K<sub>2</sub>CaZr<sub>3</sub>O<sub>8</sub> in R3m / r2SCAN + SOC / VB spin splitting 1 meV / SOC-induced conduction-band spin splitting 0.00 meV
RbAcSeS in R3m / r2SCAN + SOC / VB spin splitting 0.00 meV / SOC-induced conduction-band spin splitting 0.00 meV
C10H8O4 in P-1 / r2SCAN + SOC / VB spin splitting 0.00 meV / valence-band spin-splitting coefficient α 0.00 eV Å / SOC-induced conduction-band spin splitting 0.00 meV / spin-splitting strength α in the conduction band 0.00 eV Å
C<sub>13</sub>H<sub>19</sub>N<sub>3</sub>O<sub>2</sub> in P2<sub>1</sub> / r2SCAN + SOC / VB spin splitting 0.00 meV / SOC-induced conduction-band spin splitting 0.00 meV